Relaxed structures from a DFT study of these cases:
- bulk polar (Pca21) ZrO2; stress-free
- bulk fcc Pt; stress-free
- a shorted capacitor of polar (Pca21) ZrO2 (001) between Pt(110) electrodes; 8 cation planes thick, fcc Pt strained to fit the film, abrupt single-domain model

They can include metastable forms, forms that only their symmetry keeps from distorting, and reference structures, such as a clean host or a free molecule. Many lattices were held, and may come from another functional. Learned potentials proposed many of the starting structures, and made any amorphous part.

A periodic stack of film and electrode (96 O, 56 Pt and 48 Zr atoms), relaxed in r2SCAN+rVV10 with its third lattice vector free:
200
Lattice="5.2694 0 0 0 15.1772 0 0.6444 -2.3095 31.7826" pbc="T T T"
Zr 2.462 2.733 0.049
Zr 2.471 7.727 0
Zr 5.095 15.013 0.045
O 3.326 0.939 0.605
O 0.69 1.625 0.611
O 3.35 5.999 0.624
O 0.722 6.688 0.606
O 3.358 11.062 0.597
O 0.714 11.749 0.613
O 4.019 8.654 1.214
O 1.383 9.1 1.207
O 4.015 3.626 1.287
O 1.372 4.041 1.286
O 4.003 13.704 1.279
O 1.378 14.12 1.284
Zr 2.802 -0.048 2.532
Zr 0.168 2.616 2.533
Zr 0.167 7.678 2.505
Zr 2.8 10.069 2.503
Zr 0.176 12.731 2.544
Zr 2.811 5.015 2.55
O 4.596 0.89 3.166
O 1.962 1.676 3.166
O 4.596 5.97 3.175
O 1.956 6.741 3.155
O 4.587 11.011 3.156
O 1.957 11.776 3.177
O 3.884 3.607 3.786
O 1.247 4.021 3.787
O 3.87 8.671 3.753
O 1.236 9.08 3.751
O 3.881 13.723 3.787
O 1.248 14.137 3.787
Zr 5.11 -0.081 5.076
Zr 2.477 2.648 5.076
Zr 5.113 4.988 5.075
Zr 2.472 7.709 5.058
Zr 5.107 10.04 5.058
Zr 2.476 12.76 5.076
O 3.319 0.899 5.697
O 0.683 1.664 5.695
O 3.309 5.96 5.674
O 0.684 6.735 5.687
O 3.321 11.02 5.694
O 0.678 11.785 5.69
O 4.035 3.607 6.314
O 1.401 4.023 6.319
O 4.032 8.664 6.309
O 1.397 9.09 6.306
O 4.034 13.722 6.329
O 1.398 14.138 6.324
Zr 2.813 -0.074 7.603
Zr 0.175 2.64 7.601
Zr 2.81 5.005 7.596
Zr 0.181 7.706 7.602
Zr 2.812 10.046 7.603
Zr 0.178 12.748 7.609
O 4.6 0.899 8.24
O 1.976 1.672 8.214
O 4.618 5.951 8.187
O 1.978 6.751 8.203
O 4.604 11.011 8.222
O 1.976 11.797 8.218
O 3.893 3.61 8.832
O 1.254 4.029 8.843
O 3.889 8.661 8.859
O 1.257 9.097 8.854
O 3.889 13.725 8.87
O 1.256 14.142 8.859
Zr 5.116 -0.086 10.138
Zr 2.491 2.653 10.106
Zr 5.113 5.018 10.119
Zr 2.456 7.707 10.15
Zr 5.095 10.034 10.144
Zr 2.473 12.749 10.144
O 0.689 1.68 10.701
O 3.276 5.924 10.665
O 0.639 6.783 10.68
O 3.294 10.993 10.732
O 0.651 11.816 10.72
O 3.335 0.916 10.799
O 4.02 3.609 11.351
O 1.409 4.025 11.373
O 4.008 8.649 11.41
O 1.359 9.109 11.404
O 4.03 13.719 11.409
O 1.407 14.157 11.406
Zr 5.434 2.624 12.563
Zr 2.83 5.034 12.635
Zr 5.452 12.719 12.649
Zr 2.853 -0.074 12.679
Zr 5.45 7.699 12.697
Zr 2.81 10.017 12.678
O 4.693 5.839 13.046
O 2.063 6.851 13.044
O 4.708 0.84 13.245
O 4.632 10.956 13.21
O 2.023 11.852 13.16
O 1.966 1.688 13.259
O 3.964 3.534 13.878
O 1.233 4.005 13.9
O 3.894 8.626 13.946
O 1.286 9.131 13.959
O 3.944 13.679 13.959
O 1.311 14.161 13.954
Zr 2.458 2.733 15.036
Zr 5.063 5.033 15.119
Zr 2.416 7.63 15.142
Zr 2.442 12.647 15.12
Zr 5.124 -0.18 15.193
O 3.066 5.625 15.213
O 0.465 6.931 15.202
Zr 5.036 9.996 15.222
O 3.4 0.9 15.425
O 3.119 10.833 15.547
O 0.533 11.873 15.522
O 1.107 1.436 16.169
O 1.284 -1.174 16.515
O 3.95 3.389 16.472
O 1.279 3.917 16.483
O 3.905 8.515 16.483
O 1.273 9.105 16.515
O 3.847 13.671 16.502
Zr 2.63 0.183 17.202
O 4.703 5.737 17.262
O 2.051 6.826 17.314
Zr 2.791 5.019 17.446
Zr 5.437 7.572 17.523
O 4.627 0.65 17.643
O 4.657 10.715 17.582
Zr 5.343 12.547 17.551
Zr 5.351 2.582 17.719
Zr 2.793 9.965 17.675
O 1.955 11.79 17.996
Pt 2.968 2.352 19.397
Pt 4.184 -0.066 19.591
Pt 1.523 0.239 19.715
Pt 1.583 4.499 19.819
Pt 4.241 4.596 19.831
Pt 4.295 8.49 19.866
Pt 1.661 8.568 19.851
Pt 1.821 12.7 19.937
Pt 4.442 12.459 20.162
Pt 5.292 2.341 20.749
Pt 2.968 6.496 21.132
Pt 5.613 6.462 21.137
Pt 3.012 10.476 21.249
Pt 5.663 10.411 21.311
Pt 0.484 -1.02 21.83
Pt 3.123 -0.952 21.799
O 1.723 2.521 21.816
Pt 4.468 4.42 22.624
Pt 1.839 4.436 22.728
Pt 1.703 8.397 22.709
Pt 4.339 8.381 22.719
Pt 4.471 1.019 23.021
Pt 1.751 12.116 23.073
Pt 4.373 12.105 23.104
Pt 1.833 0.968 23.152
Pt 3.047 6.425 24.098
Pt 5.685 6.437 24.155
Pt 3.031 10.132 24.406
Pt 5.666 10.122 24.413
Pt 3.126 2.867 24.492
Pt 5.743 2.874 24.512
Pt 5.711 -1.102 24.596
Pt 3.074 -1.034 24.575
Pt 1.721 8.233 25.816
Pt 4.35 8.211 25.804
Pt 1.78 4.768 25.904
Pt 4.412 4.76 25.882
Pt 4.42 0.988 26.011
Pt 1.749 11.984 25.996
Pt 4.382 12.013 25.987
Pt 1.783 1.019 26.062
Pt 3.096 -1.087 27.377
Pt 5.736 -1.086 27.368
Pt 3.084 6.524 27.439
Pt 5.714 6.533 27.448
Pt 3.093 9.958 27.523
Pt 5.732 3.037 27.633
Pt 3.105 3.056 27.619
Pt 5.721 9.953 27.552
Pt 1.791 12.071 28.621
Pt 4.422 12.077 28.639
Pt 1.796 0.917 28.707
Pt 4.428 0.883 28.673
Pt 4.374 8.249 29.125
Pt 1.779 4.846 29.16
Pt 4.428 4.818 29.185
Pt 1.749 8.238 29.179
O 1.736 6.532 30.421
O 4.369 6.566 30.425
O 4.452 1.365 30.606
O 1.803 1.563 30.598
O 4.446 11.55 30.576
O 1.826 11.793 30.599
Zr 5.747 2.595 31.772
Zr 5.74 7.711 31.774
Zr 3.111 10.541 31.762
